Crystal  Case  Functional  Remark  Result
a free-standing (111) film of 5 cation layers cut from polar orthorhombic (Pca21) ZrO2  polar axis c, with 1 × (O replaced by N on the positive face and H⁺ added on the negative face) per 46 Å² cell  PBEsol on r²SCAN+rVV10 geometries  not checked against measurements  γ_surf (mean of both faces, relative to the crystal and free NH3 and H2O at 0 K) 1.38 J m-2; energy with respect to the bulk monoclinic (P21/c) phase and isolated NH3 and H2O molecules at 0 K 445.1 meV per cation; energy of the parent bulk crystal relative to the bulk monoclinic (P21/c) phase 52.3 meV per cation; reaction energy per pair of surface charges added to the bare film, consuming NH3 and releasing H2O (negative = favorable) 0.482 eV
free-standing (100) slab of antipolar orthorhombic (Pbca) HfO2 with 6 cation layers  indexed on a 10.0 × 5.2 × 5.0 Å cell, with 3 H2O taken up on each face per 26 Å² cell  HSE06 on r²SCAN+rVV10 geometries  the same calculation in r2SCAN+rVV10 missed its lab check  γ_surf (mean of both faces, relative to the crystal and free H2O at 0 K) -0.29 J m-2; binding energy per adsorbed H2O relative to the pristine film (negative for favorable binding) -1.227 eV
a free-standing (110) film of 10 cation layers cut from polar orthorhombic (Pca21) Hf0.5Zr0.5O2  polar axis c, Hf and Zr in alternate planes, bare  r²SCAN on r²SCAN+rVV10 geometries  not checked against measurements  γ_surf (mean of both faces) 1.73 J m-2; energy with respect to the bulk monoclinic (P21/c) phase 451.8 meV per cation; energy of the parent bulk crystal relative to the bulk monoclinic (P21/c) phase 55.3 meV per cation; absolute vacuum-level difference between the two surfaces 0.01 eV